compound; space group; case; theory; remark; result
trigonal Ti6TaV7S26 (titanium tantalum vanadium sulfide); P-3; (0001) face; r2SCAN; on the Ta side of (0001), next to Ta; "barrier to splitting gaseous H2 in r2SCAN 0.06 eV; barrier to splitting adsorbed H2 in r2SCAN 0.39 eV; transition-state energy for splitting H2 in r2SCAN 0.06 eV; energy of H2's fragments side by side in r2SCAN -0.49 eV"
orthorhombic ThCoGe2 (thorium cobalt germanide); Cmcm; (131) face; r2SCAN; on (131), with the saddle 0.27 eV below the gas; barrier to splitting gaseous H2 in r2SCAN 0 eV
orthorhombic Th2Ge2SiTe(010) surface; Ama2; -; r2SCAN; on (010), next to Te and Th; "barrier to splitting gaseous H2 in r2SCAN 2.07 eV; transition-state energy for splitting H2 in r2SCAN 2.07 eV"
trigonal Ti9O2N4(11-23) surface; P-3c1; -; the study of a molecule's splitting in DFT (r2SCAN, on a path from the gas that only a learned potential relaxed); on (11−23); barrier to splitting gaseous H2 in r2SCAN 0 eV
trigonal Al8Sn5N8 (aluminum tin nitride); P3m1; (0001) face; r2SCAN; on the first side of (0001), next to Sn; "barrier to splitting gaseous H2 in r2SCAN 1.31 eV; transition-state energy for splitting H2 in r2SCAN 1.31 eV; energy of H2's fragments side by side in r2SCAN 0.87 eV"
Rh7CuGe8; Pm; (021) surface; r2SCAN; on the second side of (021), with the saddle 0.05 eV below the gas; barrier to splitting gaseous H2 in r2SCAN 0 eV
rhombohedral BaMo6O12 (barium molybdenum oxide); R-3; (0001) face; r2SCAN; on (0001), next to Mo; "barrier to splitting gaseous H2 in r2SCAN 0.51 eV; barrier to splitting adsorbed H2 in r2SCAN 0.60 eV; transition-state energy for splitting H2 in r2SCAN 0.51 eV"
trigonal Ba21OSe6S8F12(2-1-14) surface; P-31m; -; the study of a molecule's splitting in DFT (r2SCAN, on a path from the gas that only a learned potential relaxed); on (2−1−14); barrier to splitting gaseous H2 in r2SCAN 0 eV
rhombohedral Ba2La12PdTe13 (barium lanthanum palladium telluride); R-3; (3-1-24) face; r2SCAN; on (3−1−24), next to La and Pd; "barrier to splitting gaseous H2 in r2SCAN 0.05 eV; barrier to splitting adsorbed H2 in r2SCAN 0.22 eV; transition-state energy for splitting H2 in r2SCAN 0.05 eV; energy of H2's fragments side by side in r2SCAN -1.21 eV"
monoclinic Ta2O5 (tantalum oxide); C2/m; (20-1) face; r2SCAN; on (20−1), next to O and Ta; "barrier to splitting gaseous H2 in r2SCAN 0.83 eV; energy of H2's fragments side by side in r2SCAN -0.17 eV; transition-state energy for splitting H2 in r2SCAN 0.83 eV"
trigonal La3GeTe2(01-14) surface; P-3m1; -; r2SCAN; on (01−14), next to Ge and La; "barrier to splitting gaseous H2 in r2SCAN 0.19 eV; barrier to splitting adsorbed H2 in r2SCAN 0.33 eV; transition-state energy for splitting H2 in r2SCAN 0.19 eV; energy of H2's fragments side by side in r2SCAN -0.11 eV"
orthorhombic Ta2Si3As(001) surface; Pmma; -; r2SCAN; on (001), next to Si and Ta; "barrier to splitting gaseous H2 in r2SCAN 0.68 eV; transition-state energy for splitting H2 in r2SCAN 0.68 eV"
trigonal Pb6Sc7Hf8N12 (lead scandium hafnium nitride); P-31m; (0001) face; r2SCAN; on (0001), next to Pb; "barrier to splitting gaseous H2 in r2SCAN 2.05 eV; energy of H2's fragments side by side in r2SCAN 1.82 eV; transition-state energy for splitting H2 in r2SCAN 2.05 eV"
orthorhombic Hf3Ge2As4(101) surface; Pnma; -; r2SCAN; on (101), next to As and Hf; "barrier to splitting gaseous H2 in r2SCAN 0.13 eV; barrier to splitting adsorbed H2 in r2SCAN 0.37 eV; transition-state energy for splitting H2 in r2SCAN 0.13 eV; energy of H2's fragments side by side in r2SCAN -0.24 eV"
trigonal AcN2 (actinium nitride); P3_121; (10-12) face; r2SCAN; on (10−12), nearest to Ac; barrier to splitting gaseous H2 in r2SCAN 0.55 eV
cubic Mg5Pd4Sb4 (magnesium palladium antimonide); P-43m; (110) face; r2SCAN; on the Mg3Pd2Sb2 side of (110), nearest to Pd; "barrier to splitting gaseous H2 in r2SCAN 0.18 eV; barrier to splitting adsorbed H2 in r2SCAN 0.31 eV; transition-state energy for splitting H2 in r2SCAN 0.18 eV; energy of H2's fragments side by side in r2SCAN -0.02 eV"